Calculated properties

Within r2SCAN with HSE06 band edges, cadmium replacing aluminum (Cd_Al) in YAG (Y3Al5O12) (space group Ia-3d, no. 230) (Wyckoff site 16a, coordination number 6 with O ligands, mean distance 1.92 Å, optimal growth conditions for this dopant, elemental-referenced chemical potentials -1.42 eV (Cd) and -6.85 eV (Al)) (remark: not converged with the cell's size; not checked against measurements) is found to have an E_form at the VBM (q = -1) of 4.09 eV and a formation energy with the Fermi level at midgap of 0.96 eV.
Within r2SCAN meta-GGA, diffusion of the Zn_Al-V_Al complex in aluminum arsenide AlAs (path: the lowest for long-range travel, charge -4) (remark: the pair may not be bound; a rival form or path lies close; it may have changed its form; not checked against measurements) is found to have an Em at -2% biaxial (001) in-plane strain, most favourable orientation of 1.554 eV.
Within r2SCAN meta-GGA, B on Be's site next to interstitial H in wurtzite BeO (space group P63mc) (charge -4, C1 symmetry) (remark: the structure may be metastable in r2SCAN) is found to have a length of the defect's B-H bond of 1.155 Å and a total magnetic moment (spin contribution) of 0 μB.
Within r2SCAN ΔSCF on r2SCAN+rVV10 geometries, a surface O atom (bonded to W of the adsorbate; 2.7 Å above the adsorbate-free surface's top heavy atom) beside the adsorbed product of the step WF5* → WF4* + F* (earlier: WF6 dissociates at its bond to F) on clean (-111) face of HfO2 in the monoclinic phase (θ = 0.76 nm⁻²) (remark: its lab check passed, but had no case like this; the product may have lower forms) is found to have an O 1s initial-state shift vs. the substrate line of 0.99 eV.
the product complex (PC) for Rh(CH2CHCH2)(CO)2 + CH3SH → Rh(CH3S)(CO)2 + CH3CHCH2 (protolysis, gas phase) (spin singlet) was studied in ωB97M-V//ωB97X-D3(BJ) (remark: not checked against measurements), where its enthalpy at 298 K with respect to the infinitely separated reactants equals -54.2 kJ/mol.
Manganese replacing gallium (Mn_Ga) in indium gallium zinc oxide InGaZnO4 (space group P2/m, no. 10) (Ga and Zn ordered in rows, charge -1, spin 5/2, about Cs symmetry, nucleus: Mn with 5 O at 2.06 to 2.27 Å, part of the defect and with the most spin) was studied in HSE06 hybrid DFT (remark: not checked against measurements; rough, as it's sensitive to the k-mesh; the sign means little, as η is near 1), where its e²Qq/h (⁵⁵Mn) equals -12.5 MHz and its asymmetry parameter of the electric-field-gradient (EFG) tensor equals 0.99.
Rhenium replacing aluminum (Re_Al) in ordered Sc0.125Al0.875N (space group Cm, no. 8) (chemically ordered alloy, 2a site, 4 N neighbors, mean bond length 1.91 Å) was studied in G₀W₀@r2SCAN + r2SCAN relaxation energies (remark: spin-orbit coupling matters here, and is left out; less sure for a partly filled d or f shell; a charge may not be stable; an unsure finite-size correction; the carriers may be the host's own; the host's gap may be too narrow; not converged with the cell's size; not checked against measurements), where its (4+/3+) charge transition level above the VBM equals 0.33 eV.
The band of the antisymmetric N-C stretch of CH3 bonded to N (mixed with the rock of CH3 bonded to N; the higher in wavenumber of 2 such; one mode per cell) at the reacting site before the step SiMe3* → SiMe2* + Me* (earlier: SiMe3(NMe2) dissociates at its bond to NMe2) on bare Ir(111) surface (simulation cell of 1.0 nm²) was studied in r2SCAN+rVV10, where its average bond length for the stretching mode equals 1.470 Å, its interatomic force constant along the bond axis, from the Cartesian Hessian equals 17.5 eV/Å² and its band composition (share of the assigned motion) equals 54 %.
Within HSE06 hybrid DFT, a C atom (bonded to 3 Si at 1.77 to 1.78 Å; 2.0 Å from the defect's centre; 5.3 Å into the 4H-SiC from the interface) at a Si vacancy (charge -3; spin moment 1 μB; 5.3 Å into the 4H-SiC from the interface) in a stack of SiO2 on 4H-SiC(11-20) (remark: one small model of the interface) is found to have a ground-state C partial charge from intrinsic atomic orbitals of -1.18 e.
a single F adatom on the Mg(0001) surface was studied in GGA-PBEsol (remark: not checked against measurements), where its Eb of the adatom relative to the free atom (negative = bound) equals -6.137 eV.
Tantalum replacing aluminum (Ta_Al) in aluminum nitride AlN (defect charge +1, spin moment 1 μB, 1×10²⁰ defects per cm³, phonon-electron scattering not included) was studied in PBEsol (partly with r2SCAN force constants) + T-matrix and Boltzmann transport (remark: the same calculation in r2SCAN missed its lab check on dopants that give free carriers; leaves out scattering by the defect's spin or reorientation; from a small supercell, whose images affect the defect strongly; the force constants are rough; sensitive to a small gap between the defect's levels), where its average mass-only phonon-defect scattering rate at 2 THz equals 8.6 ns⁻¹, its average mass-only phonon-defect scattering rate at 3 THz equals 170 ns⁻¹, its average mass-only phonon-defect scattering rate at 4 THz equals 430 ns⁻¹, its average mass-only phonon-defect scattering rate at 6 THz equals 73 ns⁻¹, its average mass-only phonon-defect scattering rate at 8 THz equals 65 ns⁻¹ and its average mass-only phonon-defect scattering rate at 12 THz equals 72 ns⁻¹.
Interstitial oxygen (O_i) in ordered Hf0.5Zr0.5O2 (space group Pc, no. 7) (spin magnetic moments of 1 and 0 μB in charge states -1 and -2, respectively) was studied in HSE06 hybrid DFT (remark: one charge is never the lowest (negative U); such values missed their lab check), where its ΔE_rel at q = -1, initial geometry q = -2 equals 1.46 eV, its Huang–Rhys factor S for relaxation in charge state -1 from the geometry of charge state -2 equals 43, its ħΩ (charge -1, -1/-2 configuration coordinate) equals 30 meV, its ΔE_rel at q = -2, initial geometry q = -1 equals 1.85 eV, its Huang–Rhys factor S for relaxation in charge state -2 from the geometry of charge state -1 equals 47 and its ħΩ (charge -2, -1/-2 configuration coordinate) equals 36 meV.
Be on Si's site at the C core of the Lomer edge dislocation in SiC (space group F-43m) (Burgers vector 1/2⟨110⟩, line along ⟨110⟩, glide plane (001), core structure: 5/7 ring, one defect per 12.3 Å of line) was studied in r2SCAN meta-GGA (remark: this method missed its lab check in Si; the crystal between the cell's cores is strongly sheared), where its segregation energy from the bulk (charge state -1) to the dislocation core (charge state 0), Fermi level at mid-gap, sign chosen so that positive means attraction equals 1.06 eV, its Eb to the dislocation (q = 0, Eb > 0 attractive) equals 1.75 eV, its Eb to the dislocation (q = -1, Eb > 0 attractive) equals 0.95 eV and its Eb to the dislocation (q = -2, Eb > 0 attractive) equals 0.96 eV.
Within transition-state theory with Eckart tunneling on PW6B95-D3(BJ)//ωB97X-D3(BJ), the gas-phase reaction of ReCl5 with HN(CH3)2 to form Re(N(CH3)2)Cl4 by proton transfer and HCl elimination (remark: the same calculation in ωB97M-V missed its lab check on rates; strong spin-orbit coupling is left out) is found to have a log10 k at 100 °C (high-pressure limit, k in cm³ molecule⁻¹ s⁻¹) of -16.8, a log10 k at 200 °C (high-pressure limit, k in cm³ molecule⁻¹ s⁻¹) of -16.3, a log10 k at 300 °C (high-pressure limit, k in cm³ molecule⁻¹ s⁻¹) of -16.0 and a log10 k at 400 °C (high-pressure limit, k in cm³ molecule⁻¹ s⁻¹) of -15.6.
The copper-hafnium pair (Cu_i–Hf_Si) in α-quartz SiO2 (charge +2, spin 1/2, about C1 symmetry, nucleus: Cu with 4 O at 1.89 to 2.24 Å, part of the defect and with the most spin) was studied in HSE06 hybrid DFT (remark: not checked against measurements), where its e²Qq/h for ⁶³Cu equals -78.7 MHz and its asymmetry parameter of the electric-field-gradient (EFG) tensor equals 0.88.
An ordered monolayer of the phosphonic acid C6H7O3P (R-PO(OH)2 → RPO3H* + H*, R = phenyl, H* on a surface anion) on Al2O3(1-102) (α phase, clean surface) (4.11 molecules/nm², 2 per cell) was studied in BEEF-vdW on rev-vdW-DF2 geometries (remark: this kind of calculation missed its lab check; such changes were mostly too negative; protons moved, so the layer isn't quite the equation's product), where its work function shift ΔΦ on coating (vacuum-level step, excluding band bending) equals -0.65 eV.
Within HSE06+D3(BJ), interstitial H near the interface of amorphous HfO2 on monolayer MoS2 (4.3 Å into the amorphous HfO2 from interface 1, bonded to 1 Hf + 1 O at charge +1, bonded to 2 Hf at charge -1) (remark: one site in one model; one charge is only metastable; its depth differs with its charge; this method missed its lab check; includes rebonding) is found to have a ΔQ = (Σ mi ΔR_i²)^½ between charge states +1 and -1 of 9.2 amu^½ Å.
diffusion of the pair of substitutional S and a vacancy on Ru sites along the Σ9 (221)[1-10] symmetric tilt grain boundary in CsCl-type RuAl was studied in RPBE (remark: not checked against measurements; the defect's lowest form includes an antisite, and might come apart), where its segregation energy relative to the same defect in bulk RuAl (negative = favourable) equals -1.85 eV.
Within r2SCAN+rVV10, the reaction Ti(NH3)* + 4 F* → Ti vacancy + TiF4(NH3)(g) at a top Ti atom (originally bonded to 4 O and 2 F) on fluorinated anatase TiO2(101) carrying 10.3 F/nm² (cell area 1.16 nm²) (remark: not checked against measurements) is found to have an energy change on desorption of the etch product of 3.47 eV.
Within harmonic transition-state theory on rev-vdW-DF2, SiH2Cl2(ad) → SiHCl2(ad) + H(ad) on Co/Si-terminated CoSi(100) precovered with CO at 3.4 × 10¹⁴ cm⁻² (A = 1.17 nm²) (remark: this method missed its lab check on clean surfaces' barriers) is found to have a decadic logarithm of the forward rate coefficient in s⁻¹ at 200 °C of 10.5, a decadic logarithm of the forward rate coefficient in s⁻¹ at 300 °C of 11.0, a decadic logarithm of the forward rate coefficient in s⁻¹ at 400 °C of 11.3, a 300 °C reverse rate constant per site at unit coverages, log10(k/s⁻¹) of 11.3 and a log10 of the probability of reaction per impinging gas molecule at 300 °C, provided the layer does not block it of 0.0.
Within HSE06-D3(BJ)//r2SCAN+rVV10, the ligand transfer F* + TaCl5 → Cl* + TaFCl4, which hands Cl to a top Zn atom (originally bonded to 4 F and 1 O) on fluorinated wz-ZnO(10-10), 11.9 F nm⁻² (cell area 1.34 nm²) (remark: r2SCAN+rVV10 missed its lab check on barriers; a higher saddle may lie on the way; a lower path may exist; a more strongly bound state lies off this path; the surface is metastable, as it has a lower form) is found to have a max_(i<j) (Ej − Ei) along the reaction path, including desorption of 1.17 eV.
Within RPBE on rescaled rev-vdW-DF2 geometries, inward diffusion of N at the Mo(100) surface (the most weakly bound atom of an adsorbed layer of 5.0 N atoms/nm² (4 per cell), with the others left on the surface, from its most stable site on the surface to that up to 2.15 Å deep) (remark: not checked against measurements) is found to have an overall energy barrier without zero-point correction of 2.37 eV.
tantalum-doped rutile GeO2 (P42/mnm), 6.25% Ge-site substitution, 2.2×10²¹ cm⁻³ (non-SOC calculation, ordered array of neutral impurities, host at its undoped r2SCAN lattice constants) was studied in HSE06 on r2SCAN geometries (remark: not checked against measurements), where its calculated mean position of the majority-spin Ta d level in the band gap with respect to the valence band top equals 3.48 eV, its calculated bottom edge of the Ta d level (majority spin) in the gap relative to the VBM equals 3.46 eV, its calculated highest energy of the majority-spin Ta d-like gap state above the top of the valence band equals 3.50 eV, its occupation of the Ta d level in the gap, majority spin equals 100 % and its percentage of the majority-spin Ta d level in the gap residing on Ta equals 77 %.
Within PBEsol on HSE06 geometries, Zn on Ga's site next to a vacancy of P in zinc-blende GaP (space group F-43m) (charge +1, spin 1/2, about C3v symmetry, nucleus: Ga with 4 P at 2.36 to 2.39 Å, 3.68 Å from the atom with the most spin, mean of 6 alike) (remark: this charge is never the stable one; the isotropic part lacks core polarization) is found to have an A_iso(⁶⁹Ga) of 32.2 MHz and an anisotropic part (A∥ − a_iso)/2 of the ⁶⁹Ga hyperfine interaction of 1.67 MHz.
An O atom (bonded to 3 Ga at 1.83 to 1.98 Å) (the higher in coupling of 2 such) in amorphous Ga-Zn mixed oxide with a molar Ga-to-Zn ratio of 5:1 (undefected host, quenched structure no. 7) was studied in r2SCAN meta-GGA (remark: such values missed their lab check; a learned potential made the glass), where its ¹⁷O C_Q equals 5.29 MHz and its EFG tensor asymmetry equals 0.10.
Within transition-state theory on HSE06-D3(BJ)//r2SCAN+rVV10 with a ωB97M-V cluster correction, the reaction Ga(CH3)2* + H* → GaCH3* + CH4(g) (elimination from an adsorbed fragment; the group's CH3 leaves with the other site's H) at the two atoms of one dimer (Ge-Ga(CH3)2 and Ge-H) on (001)-oriented Si with an otherwise H-saturated 2×1 surface reconstruction (simulation cell of area 2.36 nm²) (remark: not checked against measurements) is found to have a log₁₀(k/s⁻¹) for barrier crossing at 400 °C of -3.1, a log₁₀(k/s⁻¹) for barrier crossing at 600 °C of 0.5, a log₁₀(k/s⁻¹) for barrier crossing at 800 °C of 2.7 and a log₁₀(k/s⁻¹) for barrier crossing at 1000 °C of 4.3.
Within HSE06 hybrid DFT, platinum replacing germanium (Pt_Ge) in rutile GeO2 (space group P42/mnm, no. 136) (charge +1, spin 1/2, about D2h symmetry, nucleus: O with 1 Pt at 1.91 Å and 2 Ge at 1.92 Å, 1.91 Å from the atom with the most spin, mean of 2 alike) is found to have an isotropic hyperfine interaction with the oxygen-17 nucleus of -15.6 MHz, an anisotropic part b of the ¹⁷O hyperfine interaction (A∥ = a_iso + 2b) of -26.4 MHz, a net unpaired spin inside the atomic Voronoi polyhedron of 0.152 electrons, a s contribution to the site's PAW-sphere spin magnetisation of 0.003 electrons and an atomic p spin population ρp (PAW sphere) of 0.129 electrons.
Within HSE06 hybrid DFT, strontium replacing zinc (Sr_Zn) in ordered Mg0.5Zn0.5Se (space group P-4m2, no. 115) (ordered alloy, chemical potentials referenced to the elemental phases) (remark: not checked against measurements) is found to have a formation energy with the Fermi level at midgap of -1.34 eV, a most stable charge state with the Fermi level at midgap of 0.00 e and an E_form at the VBM (q = 0) of -1.34 eV.
Yttrium replacing aluminum (Y_Al) in ordered Ga0.25Al0.75P (space group P-43m, no. 215) (ordered alloy, at the chemical-potential limit that minimizes the defect formation energy, μ_Y = -3.71 eV and μ_Al = -1.45 eV referenced to the elements) was studied in r2SCAN with HSE06 band edges (remark: the defect may not keep this charge in a larger cell; not checked against measurements), where its E_form at the VBM (q = +1) equals 2.75 eV and its E_form at the VBM (q = -1) equals 5.07 eV.
An In atom (neighbours O at 2.02, 2.11, 2.19 and 2.22 Å; H at 1.86 Å; nearest metal Zn at 2.85 Å; 1.86 Å from the defect) at an O vacancy holding one H (charge 0; as H on metal; the missing O was bonded to 1 In, 1 Ga and 1 Zn; nearest metals Ga at 2.1 Å, Zn at 2.2 Å, In at 2.2 Å, Zn at 3.3 Å and Zn at 3.5 Å) in amorphous InGaZnO_x (In/Ga/Zn molar ratio 1/3/6) was studied in LAK on r2SCAN geometries (remark: not checked against measurements; a learned potential made the glass; it may ionize in a larger cell; the isotropic part lacks core polarization; this form is never the stable one in HSE06), where its ¹¹⁵In hyperfine tensor average (Axx + Ayy + Azz)/3 equals 183 MHz, its A_min(¹¹⁵In) (hyperfine principal value of smallest magnitude) equals 173 MHz, its intermediate-magnitude principal value of the ¹¹⁵In hyperfine tensor equals 174 MHz and its ¹¹⁵In A-tensor principal value (largest by absolute value) equals 200 MHz.
gaseous AsBr3 (name: arsenic tribromide) was studied in binary-encounter-Bethe (BEB) theory on G0W0 levels//ωB97X-D3(BJ) (remark: not checked against measurements), where its electron impact energy at maximum σ_ion equals 59 eV.
Within DD-r2SCAN, the vacancy-oxygen pair (V_Ga–O_As) in gallium arsenide GaAs (spin magnetic moments of 1 and 0 μB in charge states -1 and -2, respectively) (remark: such values missed their lab check) is found to have a ΔE_rel at q = -1, initial geometry q = -2 of 0.13 eV, a Huang–Rhys factor S for relaxation in charge state -1 from the geometry of charge state -2 of 11, a ħΩ (charge -1, -1/-2 configuration coordinate) of 11 meV, a ΔE_rel at q = -2, initial geometry q = -1 of 0.22 eV, a Huang–Rhys factor S for relaxation in charge state -2 from the geometry of charge state -1 of 16 and a ħΩ (charge -2, -1/-2 configuration coordinate) of 13 meV.